Simulation summary

crystal & space group & system & theory & remark & result & measured \\
\hline
polar orthorhombic (Pca21) HfO2 with Ce on 12.5% of the cation sites & - & (111) film at -2% biaxial strain, one quasi-random Hf28Ce4O64 cell & r2SCAN & not checked against measurements & lattice parameter a 5.237 Å; cell length b 5.054 Å; c lattice parameter 5.100 Å & - \\
Ruddlesden-Popper phase Ca$_2$SnO$_4$ & - & stress-free, space group Pbca, the ideal Ruddlesden-Popper cell's axes a ≤ b & LDA & this method missed its lab check & lattice parameter a 3.973 Å; unit-cell dimension b 3.973 Å; unit cell parameter c 11.544 Å; V$_{cell}$/Z 91.06 Å³ & - \\
layered hexagonal (held flat) GaN with Sc on 41.7% of the cation sites & - & clamped to the wurtzite phase's (0001) plane at -2% biaxial strain, one quasi-random Ga28Sc20N48 cell & r2SCAN & not checked against measurements & lattice parameter a 3.271 Å; c lattice parameter 5.017 Å & - \\
Mg/Hf co-substituted wurtzite-type AlN with cation fractions x_Mg = 12.5% and x_Hf = 12.5% and the dopants segregated into completely filled [0001] columns & - & Al$_{36}$Mg$_6$Hf$_6$N$_{48}$ cell at its equilibrium lattice parameters & r2SCAN & not checked against measurements & lattice parameter a 3.210 Å; c lattice parameter 5.002 Å & - \\
Pca21-phase ZrO$_2$ doped with 6.25% La and 6.25% Al (cation-site basis) and containing 3.12% compensating O vacancies (O-site basis) & - & stress-free, Zr$_{28}$La$_2$Al$_2$O$_{62}$ SQS supercell, one configuration & PBEsol & not checked against measurements; the polar phase is strongly distorted & lattice parameter a 5.259 Å; cell length b 5.085 Å; c lattice parameter 5.113 Å & - \\
180° domain wall on (010) in polar orthorhombic (Pca21) Hf$_{0.250}$Zr$_{0.750}$O$_2$ & - & tetragonal distortion pattern preserved across the wall, polar layers aligned, single random configuration of 216 sites & r2SCAN+rVV10 & - & single-domain lattice constant a 5.260 Å; lattice constant b (of a single domain) 5.051 Å; single-domain lattice constant c 5.073 Å & - \\
wz-Al$_{0.67}$Sc$_{0.33}$N with a cation-site Y concentration of 16.7% & - & (0001) growth plane, 0% biaxial strain, disorder represented by a single quasi-random Al$_{24}$Sc$_{16}$Y$_8$N$_{48}$ supercell & r2SCAN+rVV10 & not checked against measurements & lattice parameter a 3.404 Å; c lattice parameter 5.007 Å & - \\
rock-salt yttrium monosulphide & Fm-3m & - & RPBE & - & lattice parameter a 5.576 Å & a = 5.5 Å (NaCl structure) \\
polar orthorhombic (Pca21) HfO2 with Er on 18.8% of the cation sites and compensating vacancies on 4.69% of the O sites & - & stress-free, one quasi-random Hf26Er6O61 cell & PBEsol & not checked against measurements; the polar phase is strongly distorted & lattice parameter a 5.196 Å; cell length b 5.088 Å; c lattice parameter 5.112 Å & - \\
zincblende Ga$_{0.75}$Sc$_{0.25}$N doped with O on 12.5% of anion sites and compensated by vacancies on 4.17% of cation sites & - & stress-free, Ga$_{34}$Sc$_{12}$N$_{42}$O$_6$ SQS supercell, one configuration & r2SCAN+rVV10 & not checked against measurements & lattice parameter a 4.579 Å & - \\
wz-Al$_{0.75}$Sc$_{0.25}$N with a cation-site Ga concentration of 16.7% & - & (0001) growth plane, -3% biaxial strain, disorder represented by a single quasi-random Al$_{28}$Sc$_{12}$Ga$_8$N$_{48}$ supercell & LDA & not checked against measurements & lattice parameter a 3.111 Å; c lattice parameter 5.150 Å & - \\
CaSnO$_3$ crystallized in a perovskite lattice & - & stress-free Pnma crystal, a ≤ b ≤ c along the pseudocubic cell edges & PBEsol & - & lattice parameter a 3.944 Å; unit-cell dimension b 3.957 Å; unit cell parameter c 3.957 Å; V$_{cell}$/Z 61.72 Å³ & - \\
TiO$_2$:Ta (anatase, 4 Ta in place of Ti plus 1 vacant Ti site per 16 f.u.) & - & lowest in energy of the arrangements tried, cell shape and volume relaxed, space group C2, parent anatase cell axes with a ≤ b & LDA & not checked against measurements & lattice parameter a 3.801 Å; unit-cell dimension b 3.801 Å; unit cell parameter c 9.398 Å; V$_{cell}$/Z 33.95 Å³; maximum deviation of the cell angles from 90° 0.1 ° & - \\
Lu-substituted AlN in the layered hexagonal phase, kept flat, with Lu at 33.3% cation-site occupancy & - & stress-free, Al$_{32}$Lu$_{16}$N$_{48}$ SQS supercell, one configuration & r2SCAN & not checked against measurements & lattice parameter a 3.486 Å; c lattice parameter 4.457 Å & - \\
Lu-substituted AlN in the layered hexagonal phase, kept flat, with Lu at 16.7% cation-site occupancy & - & epitaxial constraint: wurtzite-phase (0001), biaxial strain -3%, single quasirandom configuration, Al$_{40}$Lu$_8$N$_{48}$ & r2SCAN+rVV10 & not checked against measurements & lattice parameter a 3.111 Å; c lattice parameter 4.929 Å & - \\
Pca2₁ HfO$_2$ with 12.5% Fe on cation sites, compensated by vacancies on 3.12% of O sites & - & stress-free, Hf$_{28}$Fe$_4$O$_{62}$ SQS supercell, one configuration & r2SCAN & not checked against measurements & lattice parameter a 5.244 Å; cell length b 5.016 Å; c lattice parameter 5.060 Å & - \\